Compound	Symmetry	Theory	Compression modulus [GPa]
trigonal Cd₇HgS₆Se₂	P3m1	Stillinger-Weber (force field)	59
cubic BiCl₆Cs₂Li	Fm-3m	r²SCAN	23
tetragonal NbPd₅Si	P4/mmm	r²SCAN	197
tetragonal BeCaS₄Zn₂	I-42m	PET-OMat-S (machine-learned potential)	60
Ti4MoRh3	P4/mmm	PET-OMat-S (machine-learned potential)	177
trigonal Ca₃Li₂Mg₂P₄	P-3m1	PBEsol	56
trigonal Bi₂CsHg₄Li	P3m1	MACE-MPA-0 (machine-learned potential)	11
hexagonal HfNSc	P-6m2	PET-MAD-S 1.6 (machine-learned potential)	126
MgTaRu2	Fm-3m	vdW-DF3-opt2	209
hexagonal CuK₂	P6/mmm	PET-OMAD-S (machine-learned potential)	12
SiSeO	P31	PBEsol	42
tetragonal GeLi₂S₄Zn	I-42m	SevenNet-l3i5 (machine-learned potential)	44
LiP3O8	C2/m	SevenNet-0 (machine-learned potential)	45
hexagonal Au₃Co₂Ti₃	P-62m	EAM (force field)	129
trigonal BeCd₂Se₂Te	P3m1	PBEsol	54
tetragonal ClHNa₂	P4/mmm	rVV10	26